Computed values

r2SCAN with HSE06 band edges predicts that the CdTe(001)–ZrGe interface (remark: this method failed its lab check) has a Schottky barrier Φn of 0.51 eV and a Schottky barrier Φp of 0.74 eV.

r2SCAN+rVV10 predicts that cubic Cu(110)/trigonal Te(101̄0) (remark: this method failed a lab check: work of separation) has an ideal work of separation (W_sep) of 1.82 J/m².

r2SCAN+rVV10 with HSE06 band edges predicts that TiN(001) deposited on YTaO₄(010) (M′-fergusonite type) has a Schottky barrier Φn of 0.61 eV.

r2SCAN+rVV10 predicts that tetragonal Mo₂N(101)/orthorhombic Ag₃Sn(021) has an ideal work of separation (W_sep) of 3.53 J/m², a shortest nearest-neighbour distance across the interface of 2.83 Å and a ΔΦ (film relative to the substrate) of -0.40 eV.

r2SCAN+rVV10 with HSE06 band edges gives Pm-3m LuPd(110) on I4/mmm Dy2O2Te(103) (remark: this method failed a lab check: a barrier's change between two metals on one substrate; 4f levels left out) a Schottky barrier Φn of 0.18 eV and a Schottky barrier Φp of 1.48 eV.

r2SCAN+rVV10 with HSE06 band edges predicts that tetragonal Mo₂N(101)/tetragonal Zr₃GeO₈(101) (remark: this method failed a lab check: a barrier's change between two metals on one substrate) has a Schottky barrier Φn of 1.91 eV and a Schottky barrier Φp of 3.80 eV.

HSE gives Cl as an interstitial at the interface of C54-TiSi2(010) on Si(001) (1.35×10¹⁴ per cm²) (remark: another sort of site lies lower; the contact is strongly strained; this method puts another site lower; a lone dopant may differ; an idealized interface; the same calculation in r2SCAN failed its lab check) a solute segregation energy ΔE_seg referenced to a bulk-like site in Si of -2.10 eV, a segregation energy E_seg referenced to C54-TiSi₂ bulk (negative = favors interface) of -3.37 eV and a partition energy between C54-TiSi₂ and Si (E in C54-TiSi₂ minus E in Si) of 1.27 eV.

HSE06 + SOC gives a SiSn (Sn fraction 0.03125)/SiGe (Ge fraction 0.4375) heterostructure on Si₀.₅Ge₀.₅(110) an electron barrier from the first layer into the second layer of 0.232 eV, a hole barrier from the first layer into the second layer of -0.189 eV, a calculated bandgap of the first layer of 0.963 eV and a calculated bandgap of the second layer of 1.005 eV.

r2SCAN+rVV10 gives P63/m Nb3S4(10-10) on P21/m TiS3(10-1) (remark: this method failed a lab check: work of separation) an ideal work of separation (W_sep) of 1.51 J/m².

r2SCAN+rVV10 predicts that Pt(001) deposited on HfO₂(1̄11) (baddeleyite structure) has an interfacial separation of 1.58 Å.

r2SCAN+rVV10 predicts that Fm-3m Pt(100) on C2/m Ga4GeO8(20-1) has a shortest nearest-neighbour distance across the interface of 2.16 Å and an interface dipole potential of 0.10 eV.

r2SCAN+rVV10 with HSE06 band edges gives Pnma SrGd2O4(001) on P42/nmc ZrO2(100) (remark: 4f levels left out) a hole barrier from the film into the substrate of 1.31 eV and an electron barrier from the substrate into the film of 0.71 eV.